1. β-Si₃N₄(10-10) with a mixed termination of 4.5 NH₂ nm⁻² and 4.5 NH nm⁻², etch step (*N)3Si(NH2) + HCl(g) → (*N)2SiCl(NH2) + *NH (HCl breaking the Si-N back bond), 1.32 nm² surface cell: r2SCAN+rVV10 (remark: the saddle covers only a later part of the step) Si-Cl distance at the transition state (a bond that the reaction forms) 2.50 Å, N-H distance at the transition state (a bond that the reaction forms) 1.03 Å, scissile Cl–H bond length in the transition structure 2.06 Å, scissile Si–N bond length in the transition structure 2.17 Å